Relaxed structures from a DFT study of Hf on Al's site next to Sr on La's site in LaAlO3 (R-3c)

They can include metastable forms and reference structures, such as a clean host or a free molecule. Learned potentials proposed many of the starting structures, and made any amorphous part.

A periodic cell (Al31HfLa31O96Sr), relaxed in DD-r2SCAN (22.6% exact exchange):
160
Lattice="0 0 -13.0462 0 -12.3347 4.3487 -10.6821 6.1673 4.3487" pbc="T T T"
O -1.4 -0.653 -11.948
Al -2.67 -1.541 -10.87
La -2.662 -4.629 -9.777
O -0.16 -4.636 -9.777
O -1.276 -2.198 -9.782
La -5.338 0.013 -9.774
O -2.804 -0.006 -9.786
La -0.097 -0.024 -9.801
Al -5.344 -3.08 -8.693
Al -0.005 -3.091 -8.7
Al -8.012 1.543 -8.695
O -9.422 5.232 -7.656
O -1.426 -8.62 -7.631
O -4.085 -8.342 -7.607
La -5.335 -6.172 -7.603
O -2.511 -6.17 -7.606
La -0.009 -6.161 -7.614
O -4.076 -3.989 -7.623
O -1.406 -3.734 -7.603
O -5.187 -1.558 -7.583
La -2.682 -1.546 -7.597
O -6.756 0.632 -7.608
O -1.454 0.617 -7.592
O -9.425 0.909 -7.609
O -4.1 0.885 -7.628
O -7.845 3.072 -7.612
Al -0.033 -9.221 -6.545
Al -2.674 -4.629 -6.522
Al -5.341 0 -6.521
Al -0.041 -0.007 -6.494
Al -8.022 4.59 -6.549
O -1.286 -10.152 -5.462
O -0.17 -7.654 -5.495
O -3.939 -5.538 -5.457
O -9.261 -0.633 -5.454
O -9.289 3.691 -5.459
O -3.943 -9.907 -5.446
O -5.489 -7.714 -5.427
La -2.663 -7.717 -5.427
O -6.612 -5.274 -5.435
O -1.278 -5.247 -5.415
O -8.148 -3.086 -5.438
La -5.34 -3.079 -5.44
O -2.841 -3.081 -5.438
La -0.008 -3.093 -5.426
O -6.598 -0.89 -5.421
O -1.268 -0.925 -5.431
O -3.928 -0.626 -5.431
La -8.011 1.533 -5.448
O -5.49 1.552 -5.447
Al -5.336 -6.165 -4.354
Al -8.017 -1.537 -4.353
Al -2.672 -10.785 -4.341
Al -0.005 -6.173 -4.345
Al -2.674 -1.538 -4.349
Al -5.337 3.081 -4.345
La -5.322 -9.258 -3.268
O -2.602 -9.253 -3.258
O -4.076 -7.045 -3.255
O -6.743 -6.803 -3.256
O -1.409 -6.813 -3.258
O -10.53 -4.636 -3.263
La -8.018 -4.622 -3.346
O -5.166 -4.608 -3.3
La -2.659 -4.63 -3.269
O -6.763 -2.44 -3.256
O -1.419 -2.448 -3.262
O -9.449 -2.166 -3.312
O -4.085 -2.158 -3.266
O -7.876 -0.001 -3.252
La -5.336 0.01 -3.27
O -2.51 -0.001 -3.258
La -0.008 -0.001 -3.259
O -9.405 2.201 -3.269
O -4.068 2.169 -3.282
O -6.74 2.422 -3.256
O -10.543 4.616 -3.266
Sr -0.072 -9.2 -3.236
La -8.032 4.542 -3.231
Al -2.659 -7.72 -2.18
Al -5.31 -3.07 -2.198
Al -0.003 -3.085 -2.173
Al -8.014 1.545 -2.175
Al -2.672 1.542 -2.175
O -8.234 -6.247 -1.157
O -9.301 -3.629 -1.179
La -2.664 -10.777 -1.095
O -3.953 -8.578 -1.085
O -1.295 -8.358 -1.053
O -6.614 -8.346 -1.065
La -5.265 -6.222 -1.114
O -2.804 -6.164 -1.093
La -0.005 -6.186 -1.098
O -6.491 -4.004 -1.143
O -1.244 -3.984 -1.073
O -3.892 -3.71 -1.105
O -5.496 -1.543 -1.074
La -2.662 -1.532 -1.099
O -0.163 -1.534 -1.104
La -8.023 -1.441 -1.103
O -3.946 0.644 -1.102
O -9.29 0.677 -1.099
O -6.623 0.884 -1.084
O -8.149 3.086 -1.094
La -5.339 3.076 -1.077
O -0.171 -10.829 -1.018
Al -0.007 -9.251 -0.006
Hf -8.033 -4.616 0.008
Al -2.66 -4.624 -0.003
Al -5.341 0.009 0.002
Al -0.003 -0.005 -0.004
Al -8.011 4.621 0.008
O -1.402 -9.887 1.119
O -5.163 -7.741 1.118
La -2.656 -7.717 1.091
O -6.703 -5.63 1.133
O -1.41 -5.52 1.091
O -4.078 -5.27 1.079
O -2.538 -3.081 1.091
La -0.004 -3.096 1.076
La -5.258 -3.042 1.116
O -4.061 -0.883 1.083
O -9.381 -0.844 1.07
O -6.723 -0.604 1.119
O -10.545 1.546 1.092
La -8.023 1.542 1.101
La -2.678 1.547 1.088
O -5.185 1.559 1.069
O -6.759 3.727 1.104
O -9.422 3.975 1.087
O -9.504 -5.305 1.156
O -7.78 -2.993 1.153
Al -5.316 -6.191 2.201
Al -0.001 -6.167 2.172
Al -8.013 -1.501 2.201
Al -5.343 3.084 2.175
O -1.275 -11.438 3.276
O -2.838 -9.248 3.259
La -0.009 -9.247 3.255
O -6.583 -7.083 3.296
O -1.261 -7.071 3.26
O -9.272 -6.824 3.27
O -3.921 -6.793 3.279
O -5.502 -4.614 3.253
O -9.263 -2.427 3.291
O -3.94 -2.433 3.255
O -6.596 -2.148 3.303
O -8.171 0.017 3.274
O -6.602 2.178 3.26
O -9.269 2.454 3.266
La -8.01 4.617 3.258
La -8.033 -4.618 3.351
Al -2.673 -7.708 4.351
O -7.873 -6.163 5.438
O -9.411 -3.976 5.441
O -6.751 -3.739 5.436
O -10.539 -1.538 5.439
La -8.019 -1.536 5.435
Al -8.013 -4.625 6.524
O -9.276 -5.516 7.608

A periodic cell (Al31HfLa31O96Sr), relaxed in r2SCAN:
160
Lattice="0 0 -13.1111 0 -12.3986 4.3704 -10.7375 6.1993 4.3704" pbc="T T T"
O -1.411 -0.647 -12.007
Al -2.683 -1.549 -10.924
La -2.676 -4.652 -9.825
O -0.173 -4.661 -9.824
O -1.277 -2.201 -9.831
La -5.365 0.012 -9.822
O -2.828 -0.006 -9.834
La -0.097 -0.023 -9.849
Al -5.372 -3.097 -8.736
Al -0.005 -3.107 -8.743
Al -8.054 1.551 -8.738
O -1.44 -8.677 -7.668
La -0.008 -6.193 -7.652
O -4.102 -4.021 -7.663
O -4.129 0.898 -7.667
O -7.871 3.088 -7.65
O -9.476 5.248 -7.696
O -4.113 -8.374 -7.644
La -5.363 -6.204 -7.641
O -2.51 -6.203 -7.644
O -1.419 -3.743 -7.64
O -5.202 -1.567 -7.619
La -2.696 -1.554 -7.634
O -6.798 0.623 -7.646
O -1.467 0.612 -7.629
O -9.481 0.926 -7.646
Al -0.033 -9.27 -6.577
Al -2.688 -4.653 -6.554
Al -5.369 0 -6.553
Al -8.063 4.614 -6.582
Al -0.04 -0.007 -6.526
O -1.285 -10.215 -5.487
O -3.956 -9.949 -5.475
O -5.53 -7.756 -5.452
La -2.677 -7.757 -5.455
O -0.184 -7.693 -5.523
O -3.954 -5.578 -5.486
O -6.641 -5.292 -5.462
O -8.201 -3.102 -5.465
La -5.369 -3.095 -5.466
O -2.869 -3.097 -5.465
La -0.007 -3.11 -5.453
O -1.267 -0.942 -5.458
O -9.302 -0.627 -5.482
O -3.941 -0.617 -5.458
La -8.053 1.541 -5.476
O -5.53 1.561 -5.475
O -9.331 3.699 -5.488
O -1.28 -5.264 -5.44
O -6.625 -0.904 -5.446
Al -2.686 -10.841 -4.363
Al -5.364 -6.197 -4.375
Al -0.005 -6.205 -4.367
Al -8.059 -1.545 -4.374
Al -2.688 -1.546 -4.37
Al -5.364 3.097 -4.366
La -8.059 -4.646 -3.36
La -5.347 -9.306 -3.285
O -2.606 -9.301 -3.274
Sr -0.07 -9.248 -3.253
O -4.102 -7.09 -3.271
O -6.784 -6.827 -3.271
O -1.42 -6.841 -3.274
O -10.571 -4.661 -3.277
La -2.673 -4.655 -3.286
O -5.181 -4.63 -3.318
O -6.805 -2.463 -3.27
O -1.433 -2.472 -3.278
O -9.506 -2.168 -3.33
O -4.113 -2.157 -3.282
O -7.907 -0.001 -3.268
La -5.365 0.011 -3.286
O -2.509 -0.001 -3.274
La -0.007 0 -3.276
O -9.459 2.204 -3.285
O -4.094 2.169 -3.3
O -6.779 2.444 -3.272
O -10.586 4.641 -3.283
La -8.075 4.567 -3.248
Al -2.674 -7.76 -2.191
Al -5.337 -3.086 -2.208
Al -0.003 -3.1 -2.184
Al -8.056 1.553 -2.186
Al -2.686 1.551 -2.186
O -8.29 -6.278 -1.163
O -9.342 -3.636 -1.182
La -2.678 -10.832 -1.1
O -3.968 -8.631 -1.091
O -6.643 -8.378 -1.069
O -1.295 -8.392 -1.059
La -5.294 -6.254 -1.118
O -2.828 -6.195 -1.098
La -0.006 -6.218 -1.103
O -6.519 -4.036 -1.148
O -1.243 -4.014 -1.077
O -3.906 -3.719 -1.112
O -5.537 -1.553 -1.078
La -8.063 -1.45 -1.107
La -2.676 -1.539 -1.105
O -0.176 -1.541 -1.111
O -3.961 0.637 -1.109
O -9.334 0.672 -1.105
O -6.652 0.897 -1.089
O -8.202 3.103 -1.1
La -5.367 3.092 -1.082
O -0.184 -10.886 -1.022
Al -0.007 -9.299 -0.005
Hf -8.074 -4.641 0.008
Al -2.674 -4.648 -0.003
Al -5.369 0.009 0.003
Al -0.002 -0.005 -0.004
Al -8.052 4.645 0.008
O -1.414 -9.927 1.126
O -5.177 -7.782 1.125
La -2.669 -7.756 1.096
O -6.744 -5.67 1.138
O -1.424 -5.559 1.098
O -4.106 -5.287 1.083
La -5.286 -3.06 1.12
O -2.541 -3.098 1.097
La -0.005 -3.111 1.082
O -9.434 -0.859 1.074
O -4.087 -0.896 1.089
O -6.763 -0.597 1.126
La -8.065 1.549 1.107
O -10.588 1.554 1.099
O -5.2 1.568 1.073
La -2.692 1.554 1.093
O -6.801 3.736 1.111
O -9.478 4.005 1.091
O -9.56 -5.32 1.16
O -7.809 -3.01 1.158
Al -5.344 -6.224 2.212
Al -0.001 -6.199 2.183
Al -8.055 -1.509 2.211
Al -5.371 3.1 2.186
O -1.277 -11.486 3.295
O -2.867 -9.296 3.275
La -0.008 -9.296 3.271
O -6.61 -7.13 3.314
O -1.261 -7.12 3.276
O -9.313 -6.849 3.285
O -3.935 -6.816 3.295
O -5.543 -4.637 3.267
O -9.306 -2.451 3.305
O -3.956 -2.455 3.271
O -6.625 -2.148 3.321
O -8.227 0.017 3.291
O -6.63 2.177 3.276
O -9.31 2.479 3.282
La -8.052 4.641 3.274
La -8.074 -4.642 3.366
Al -2.687 -7.748 4.372
O -7.903 -6.195 5.465
O -9.466 -4.006 5.468
O -6.791 -3.749 5.463
O -10.582 -1.545 5.465
La -8.061 -1.545 5.461
Al -8.054 -4.65 6.556
O -9.319 -5.553 7.646

A periodic cell (Al31HfLa31O96Sr, charge +2, net moment 2 μB), relaxed in HSEsol:
160
Lattice="0 0 -12.9794 0 -12.2856 4.3265 -10.6397 6.1428 4.3265" pbc="T T T"
Al -0.003 -6.138 -10.812
O -0.16 -4.592 -9.757
O -2.801 0.019 -9.77
La -0.117 -0.023 -9.771
O -1.246 -7.005 -9.71
La -2.651 -4.605 -9.723
O -3.927 -2.403 -9.719
O -1.268 -2.16 -9.72
La -5.31 0.031 -9.717
O -6.58 2.204 -9.713
Al -2.674 1.541 -8.654
Al -5.318 -3.068 -8.644
Al -0.008 -3.084 -8.649
Al -7.987 1.537 -8.648
O -1.423 -8.628 -7.632
La -5.308 -6.154 -7.563
La -0.02 -6.148 -7.596
O -4.057 -4.005 -7.609
O -1.41 -3.731 -7.587
La -2.689 -1.553 -7.565
O -6.738 0.597 -7.59
O -1.45 0.597 -7.558
O -4.095 0.859 -7.613
O -9.393 5.183 -7.63
O -2.503 -6.183 -7.523
O -5.164 -1.579 -7.502
La -7.97 -1.525 -7.546
O -7.815 3.032 -7.529
Al -0.044 -9.188 -6.514
Al -2.665 -4.605 -6.493
Al -0.056 -0.063 -6.472
Al -5.331 -0.004 -6.492
Al -7.999 4.569 -6.503
O -0.202 -7.598 -5.506
O -2.832 -3.036 -5.452
O -5.467 1.578 -5.467
La -2.743 1.551 -5.456
O -1.292 -10.096 -5.424
O -3.932 -9.842 -5.407
La -7.974 -7.679 -5.401
O -5.454 -7.652 -5.447
La -2.677 -7.687 -5.417
O -9.247 -5.464 -5.408
O -3.918 -5.481 -5.407
O -6.589 -5.231 -5.385
O -1.264 -5.181 -5.379
La -10.635 -3.066 -5.393
O -8.119 -3.05 -5.446
La -5.317 -3.073 -5.411
La -0.012 -3.067 -5.39
O -6.576 -0.864 -5.377
O -1.262 -0.891 -5.377
O -9.223 -0.608 -5.409
O -3.92 -0.593 -5.384
La -7.981 1.527 -5.421
O -9.241 3.676 -5.393
Al -0.055 -6.128 -4.354
Al -5.314 -6.136 -4.332
Al -7.987 -1.534 -4.336
Al -2.666 -1.534 -4.326
Al -5.323 3.07 -4.325
La -5.315 -9.209 -3.26
Sr -0.136 -9.184 -3.273
O -4.051 -7.04 -3.265
O -1.378 -6.818 -3.257
La -7.989 -4.616 -3.328
La -2.665 -4.601 -3.252
O -6.743 -2.458 -3.254
O -1.406 -2.472 -3.269
O -9.418 -2.189 -3.314
O -4.071 -2.184 -3.271
La -5.318 -0.003 -3.258
O -4.048 2.115 -3.301
O -6.726 2.387 -3.268
O -2.604 -9.243 -3.203
O -6.722 -6.8 -3.248
O -10.482 -4.647 -3.208
O -5.15 -4.621 -3.235
O -7.85 -0.034 -3.192
O -2.503 -0.049 -3.19
O -9.392 2.138 -3.218
La -7.984 4.504 -3.222
O -10.481 4.581 -3.221
Al -2.651 -7.68 -2.168
Al -5.29 -3.063 -2.187
Al -0.004 -3.073 -2.158
Al -7.969 1.53 -2.153
Al -2.676 1.498 -2.173
O -8.249 -6.199 -1.159
La -7.95 -1.482 -1.157
O -3.939 -8.509 -1.058
La -5.253 -6.186 -1.118
O -2.799 -6.098 -1.138
La -0.022 -6.105 -1.063
O -6.49 -3.959 -1.115
O -3.892 -3.667 -1.073
O -9.281 -3.581 -1.135
O -5.476 -1.507 -1.113
La -2.655 -1.532 -1.09
O -0.168 -1.494 -1.14
O -3.924 0.679 -1.06
O -6.579 0.916 -1.075
O -8.123 3.091 -1.112
La -5.309 3.066 -1.08
O -0.228 -10.724 -1.005
O -6.589 -8.273 -1.034
O -1.291 -8.264 -1.023
O -1.248 -3.929 -1.047
O -9.216 0.636 -0.997
Hf -8.018 -4.595 0.028
Al -2.657 -4.599 -0.004
Al -5.331 0.013 -0.004
Al -0.009 -0.003 -0.006
Al -7.979 4.607 0.009
O -1.356 -9.966 0.978
O -4.062 -5.292 1.05
O -9.345 -0.886 1.03
La -2.669 -7.655 1.064
O -6.685 -5.655 1.097
O -1.404 -5.525 1.059
La -5.226 -3.052 1.103
O -2.536 -3.097 1.125
La -0.008 -3.082 1.083
O -4.08 -0.908 1.07
O -1.413 -0.666 1.067
O -6.762 -0.613 1.066
O -10.492 1.498 1.132
O -5.187 1.515 1.111
La -2.678 1.533 1.08
La -7.968 1.591 1.112
O -6.724 3.698 1.078
O -9.378 3.929 1.072
La -10.629 6.111 1.116
O -5.139 -7.754 1.163
O -9.496 -5.215 1.24
O -7.712 -3.01 1.199
Al -5.297 -6.173 2.187
Al -7.93 -1.505 2.216
Al -2.672 -1.538 2.166
Al -5.32 3.07 2.158
O -2.765 -9.17 3.108
O -5.489 -4.568 3.188
O -9.268 -2.365 3.206
O -8.157 0.045 3.209
O -1.263 -11.35 3.262
O -6.566 -7.025 3.294
O -9.256 -6.76 3.29
O -3.905 -6.741 3.278
La -7.957 -4.623 3.34
O -6.575 -2.101 3.327
O -9.239 2.475 3.275
Al -2.652 -7.676 4.309
Al -10.622 -2.996 4.31
O -4.06 -8.369 5.352
O -7.84 -6.16 5.443
O -9.348 -3.954 5.35
O -6.71 -3.748 5.397
O -9.398 0.877 5.39
O -10.506 -1.566 5.461
Al -7.975 -4.602 6.485

A periodic cell (Al31HfLa31O96Sr, charge +1, net moment 1 μB), relaxed in HSEsol:
160
Lattice="0 0 -12.9794 0 -12.2856 4.3265 -10.6397 6.1428 4.3265" pbc="T T T"
O -1.403 -0.651 -11.89
La -0.101 -0.03 -9.756
La -2.651 -4.609 -9.724
O -0.175 -4.614 -9.731
O -1.269 -2.175 -9.722
La -5.304 0.028 -9.713
O -2.813 -0.002 -9.748
Al -2.668 1.536 -8.65
Al -5.32 -3.071 -8.648
Al -0.009 -3.087 -8.646
Al -7.98 1.539 -8.649
O -1.416 -8.617 -7.621
O -4.065 -8.313 -7.565
O -2.474 -6.163 -7.552
La -0.015 -6.155 -7.593
La -5.314 -6.15 -7.566
O -4.059 -4.003 -7.608
O -1.409 -3.716 -7.566
La -7.98 -1.526 -7.556
La -2.672 -1.545 -7.56
O -6.73 0.603 -7.589
O -1.442 0.599 -7.574
O -9.388 0.911 -7.567
O -4.086 0.878 -7.592
O -7.789 3.047 -7.552
O -9.381 5.184 -7.641
O -5.142 -1.565 -7.527
Al -5.319 -9.212 -6.487
Al -0.037 -9.19 -6.515
Al -2.665 -4.611 -6.493
Al -5.319 -0.001 -6.488
Al -0.043 -0.013 -6.461
Al -7.987 4.569 -6.512
O -0.209 -7.612 -5.487
O -1.287 -10.119 -5.442
O -3.932 -9.858 -5.407
La -7.978 -7.677 -5.407
O -5.48 -7.675 -5.409
La -2.669 -7.698 -5.412
O -3.919 -5.52 -5.436
O -6.589 -5.238 -5.394
O -1.266 -5.194 -5.375
O -8.136 -3.064 -5.432
La -5.317 -3.07 -5.417
O -2.853 -3.061 -5.427
La -0.011 -3.061 -5.397
O -6.576 -0.888 -5.399
O -1.265 -0.927 -5.407
O -9.224 -0.615 -5.413
O -3.914 -0.599 -5.386
La -7.977 1.527 -5.42
O -5.49 1.558 -5.438
O -9.244 3.662 -5.414
Al -5.309 -6.14 -4.334
Al -0.05 -6.137 -4.349
Al -7.985 -1.535 -4.341
Al -2.664 -1.534 -4.328
Al -5.317 3.069 -4.324
O -4.039 -7.029 -3.26
La -7.987 -4.616 -3.335
O -5.12 -4.599 -3.276
O -6.735 -2.452 -3.258
O -1.408 -2.468 -3.266
O -9.407 -2.164 -3.293
La -5.305 0.011 -3.26
O -4.049 2.132 -3.288
La -5.297 -9.217 -3.249
O -2.585 -9.23 -3.231
Sr -0.114 -9.231 -3.243
O -6.708 -6.775 -3.234
O -1.365 -6.804 -3.229
O -10.461 -4.635 -3.228
La -2.653 -4.608 -3.249
O -4.064 -2.149 -3.248
O -7.831 -0.019 -3.215
O -2.475 -0.014 -3.226
La -0.006 0.003 -3.246
O -9.387 2.141 -3.22
O -6.722 2.412 -3.245
La -7.999 4.52 -3.219
O -10.482 4.581 -3.231
Al -2.646 -7.693 -2.166
Al -5.28 -3.064 -2.194
Al -0.001 -3.071 -2.16
Al -7.967 1.53 -2.154
Al -2.66 1.535 -2.164
O -8.237 -6.208 -1.176
O -6.472 -3.988 -1.151
La -7.948 -1.483 -1.162
La -2.662 -10.735 -1.089
O -3.942 -8.54 -1.083
La -5.241 -6.199 -1.111
O -2.798 -6.127 -1.107
La -0.02 -6.136 -1.053
O -1.24 -3.961 -1.065
O -3.879 -3.681 -1.087
O -9.27 -3.585 -1.146
O -5.49 -1.533 -1.086
La -2.65 -1.524 -1.096
O -0.184 -1.512 -1.119
O -3.926 0.637 -1.095
O -6.58 0.902 -1.078
O -8.136 3.07 -1.089
La -5.315 3.066 -1.076
O -0.194 -10.779 -1.029
O -6.588 -8.282 -1.037
O -1.301 -8.311 -1.03
O -9.216 0.612 -1.015
Al -0.023 -9.211 -0.017
Hf -7.999 -4.602 0.005
Al -2.649 -4.605 -0.004
Al -5.326 0.01 -0.006
Al -0.007 -0.005 -0.008
Al -7.98 4.606 0.007
O -9.339 -0.891 1.041
O -1.386 -9.847 1.12
O -5.115 -7.733 1.138
La -2.649 -7.689 1.087
O -6.667 -5.648 1.087
O -1.397 -5.516 1.067
O -4.056 -5.257 1.072
La -5.219 -3.052 1.101
O -2.518 -3.079 1.098
La -0.007 -3.08 1.076
O -4.071 -0.899 1.073
O -6.749 -0.59 1.088
O -10.471 1.509 1.112
O -5.163 1.54 1.079
La -2.671 1.535 1.075
La -7.97 1.588 1.111
O -6.727 3.706 1.085
O -9.381 3.957 1.084
O -9.458 -5.289 1.157
O -7.702 -3.003 1.171
Al -5.293 -6.172 2.186
Al -7.927 -1.505 2.21
Al -2.666 -1.538 2.165
O -2.854 -9.198 3.22
La -0.011 -9.216 3.235
O -1.254 -7.049 3.237
O -5.512 -4.583 3.207
O -9.27 -2.379 3.186
O -3.927 -2.43 3.237
O -8.169 0.031 3.231
O -6.578 2.173 3.243
O -1.274 -11.366 3.28
O -6.567 -7.051 3.27
O -9.241 -6.783 3.27
O -3.91 -6.74 3.285
La -7.995 -4.621 3.323
O -6.574 -2.107 3.318
O -9.232 2.473 3.27
Al -2.664 -7.681 4.325
O -7.826 -6.142 5.415
O -9.348 -3.949 5.351
O -6.715 -3.723 5.408
O -10.468 -1.538 5.409
Al -7.975 -4.602 6.479
Al -10.638 0 6.488
O -9.25 -5.483 7.548

A periodic cell (Al31HfLa31O96Sr), relaxed in HSEsol:
160
Lattice="0 0 -12.9794 0 -12.2856 4.3265 -10.6397 6.1428 4.3265" pbc="T T T"
O -1.403 -0.634 -11.887
Al -2.659 -1.535 -10.815
La -2.651 -4.609 -9.726
O -0.179 -4.62 -9.724
O -1.261 -2.176 -9.734
La -5.314 0.013 -9.723
O -2.808 -0.006 -9.734
La -0.098 -0.025 -9.75
Al -0.005 -3.079 -8.655
Al -7.98 1.537 -8.65
Al -5.324 -3.068 -8.649
O -1.434 -8.607 -7.59
O -4.082 -8.289 -7.569
La -5.315 -6.147 -7.564
O -2.479 -6.146 -7.568
La -0.008 -6.134 -7.576
O -4.07 -3.992 -7.586
O -1.411 -3.701 -7.563
La -2.673 -1.542 -7.557
O -6.742 0.609 -7.567
O -4.097 0.898 -7.593
O -7.789 3.059 -7.574
O -9.394 5.191 -7.619
O -5.147 -1.553 -7.542
O -1.462 0.597 -7.549
Al -0.033 -9.184 -6.513
Al -2.664 -4.611 -6.488
Al -5.32 0 -6.487
Al -0.042 -0.008 -6.46
Al -7.99 4.571 -6.516
O -0.19 -7.621 -5.471
O -1.266 -10.13 -5.431
O -3.914 -9.852 -5.422
O -5.488 -7.686 -5.395
La -2.654 -7.687 -5.401
O -3.913 -5.536 -5.43
O -6.575 -5.237 -5.41
O -1.263 -5.208 -5.386
O -8.133 -3.074 -5.409
La -5.321 -3.067 -5.411
O -2.852 -3.07 -5.41
La -0.006 -3.083 -5.397
O -6.558 -0.904 -5.388
O -1.25 -0.944 -5.402
O -9.211 -0.614 -5.431
O -3.899 -0.603 -5.405
La -7.979 1.527 -5.422
O -5.488 1.547 -5.421
O -9.241 3.656 -5.433
Al -2.661 -10.743 -4.319
Al -5.315 -6.14 -4.331
Al -0.005 -6.148 -4.324
Al -7.986 -1.531 -4.33
Al -2.664 -1.532 -4.326
Al -5.316 3.069 -4.322
La -5.297 -9.221 -3.252
La -7.986 -4.604 -3.327
O -5.125 -4.586 -3.288
La -2.648 -4.613 -3.253
O -9.428 -2.139 -3.301
O -4.082 -2.127 -3.251
La -5.317 0.012 -3.254
O -4.061 2.142 -3.267
O -9.378 2.178 -3.251
O -10.482 4.601 -3.252
O -2.578 -9.216 -3.241
Sr -0.074 -9.16 -3.22
O -4.07 -7.032 -3.236
O -6.728 -6.755 -3.237
O -1.412 -6.772 -3.243
O -10.466 -4.619 -3.243
O -1.427 -2.458 -3.242
O -6.751 -2.449 -3.233
O -7.828 -0.001 -3.236
O -2.478 -0.001 -3.242
La -0.007 0 -3.243
O -6.722 2.427 -3.24
La -8.002 4.523 -3.216
Al -2.649 -7.689 -2.168
Al -5.288 -3.058 -2.186
Al -0.003 -3.072 -2.162
Al -7.982 1.539 -2.165
Al -2.661 1.536 -2.164
O -8.23 -6.222 -1.151
O -9.244 -3.588 -1.178
La -2.655 -10.732 -1.088
O -3.928 -8.559 -1.079
O -6.579 -8.293 -1.058
La -5.243 -6.199 -1.106
La -0.006 -6.161 -1.092
O -2.807 -6.139 -1.087
O -6.448 -4.015 -1.133
O -1.225 -3.986 -1.064
O -3.862 -3.677 -1.105
O -5.495 -1.541 -1.064
La -2.651 -1.524 -1.095
O -0.182 -1.527 -1.1
La -7.989 -1.433 -1.096
O -3.92 0.623 -1.098
O -9.246 0.662 -1.092
O -6.587 0.895 -1.079
O -8.134 3.075 -1.088
La -5.319 3.062 -1.071
O -0.191 -10.79 -1.007
O -1.28 -8.309 -1.048
Al -0.007 -9.215 -0.005
Hf -8.001 -4.597 0.008
Al -2.65 -4.605 -0.004
Al -5.32 0.009 0.003
Al -0.002 -0.005 -0.003
Al -7.978 4.603 0.008
O -1.406 -9.828 1.114
O -5.12 -7.712 1.115
La -2.644 -7.686 1.087
O -6.692 -5.634 1.128
O -1.418 -5.515 1.09
O -9.483 -5.259 1.147
O -4.076 -5.231 1.069
O -2.512 -3.069 1.085
La -0.006 -3.083 1.07
O -7.721 -2.981 1.145
La -5.235 -3.031 1.108
O -9.352 -0.857 1.063
O -4.054 -0.892 1.079
O -6.707 -0.581 1.115
O -10.484 1.539 1.088
La -7.992 1.536 1.097
La -2.668 1.538 1.082
O -5.145 1.555 1.06
O -6.745 3.695 1.102
O -9.398 3.977 1.077
Al -5.295 -6.168 2.19
Al -0.001 -6.142 2.161
Al -7.98 -1.494 2.19
Al -5.322 3.072 2.163
O -2.849 -9.211 3.242
La -0.007 -9.211 3.238
O -1.243 -7.063 3.245
O -9.221 -6.778 3.248
O -5.503 -4.595 3.232
O -3.915 -2.44 3.239
O -6.563 2.149 3.244
O -9.219 2.465 3.248
La -7.978 4.6 3.242
O -1.26 -11.373 3.261
O -6.542 -7.073 3.284
O -3.892 -6.745 3.261
La -8.001 -4.6 3.333
O -9.214 -2.438 3.273
O -6.559 -2.119 3.288
O -8.162 0.017 3.258
Al -2.663 -7.677 4.328
O -7.824 -6.139 5.409
O -9.385 -3.976 5.415
O -6.735 -3.708 5.407
O -10.478 -1.531 5.408
La -7.987 -1.531 5.407
O -9.401 0.926 5.409
Al -7.981 -4.607 6.49
O -9.229 -5.511 7.571
